According to HSE06, amorphous Si18Ge12Te39.9Se30.1 (remark: a learned potential made the glass) has a computed band gap (tail states excluded) of 1.820 eV. At the HSE06 level, a-GeAsTeSe (atomic ratio Ge:As:Te:Se = 32:28:15.2:24.8) (remark: a learned potential made the glass) shows a computed band gap (tail states excluded) of 1.648 eV. At the HSE06 level, amorphous Ge18Si17Te65 (remark: a learned potential made the glass) shows a computed band gap (tail states excluded) of 1.414 eV. According to HSE06, a-GeSiSe (atomic ratio Ge:Si:Se = 36:8:56) (remark: a learned potential made the glass) has a computed band gap (tail states excluded) of 1.968 eV. According to r²SCAN+D3, Te-Si-Sb glass (20 at.% Si and 8 at.% Sb, balance Te) (remark: a learned potential made the glass) has a computed band gap (tail states excluded) of 1.233 eV. At the HSE06 level, a-GeTeSe (atomic ratio Ge:Te:Se = 39:30.5:30.5) (remark: a learned potential made the glass) shows a computed band gap (tail states excluded) of 1.513 eV. At the HSE06 level, a-GaGeSiTeSe (atomic ratio Ga:Ge:Si:Te:Se = 6:27:6:51.2:9.8) (remark: a learned potential made the glass) shows a computed band gap (tail states excluded) of 1.403 eV. At the HSE06 level, a-GeSiSbSeS (atomic ratio Ge:Si:Sb:Se:S = 14:20:10:10.1:45.9) (remark: a learned potential made the glass) shows a computed band gap (tail states excluded) of 2.407 eV. According to HSE06, a-SiAsTeSe (atomic ratio Si:As:Te:Se = 9:35:41.4:14.6) (remark: a learned potential made the glass) has a computed band gap (tail states excluded) of 1.617 eV. At the r²SCAN+D3 level, a-GaAsTe (atomic ratio Ga:As:Te = 14:41:45) (remark: a learned potential made the glass) shows a computed band gap (tail states excluded) of 1.112 eV. At the r²SCAN+D3 level, a-GeSbTe (atomic ratio Ge:Sb:Te = 37:17:46) (remark: a learned potential made the glass) shows a computed band gap (tail states excluded) of 0.970 eV. At the HSE06 level, amorphous Ge28Ga7Te65 (remark: a learned potential made the glass) shows a computed band gap (tail states excluded) of 1.276 eV. At the HSE06 level, amorphous Ge36As14Se50 (remark: a learned potential made the glass) shows a computed band gap (tail states excluded) of 1.907 eV. At the HSE06 level, a-GeSbS (atomic ratio Ge:Sb:S = 35:12:53) (remark: a learned potential made the glass) shows a computed band gap (tail states excluded) of 2.124 eV. According to HSE06, a-AsSbTe<sub>3</sub> (remark: a learned potential made the glass) has a computed band gap (tail states excluded) of 1.281 eV. According to HSE06, amorphous Ge26As18Si10S46 (remark: a learned potential made the glass) has a computed band gap (tail states excluded) of 2.176 eV.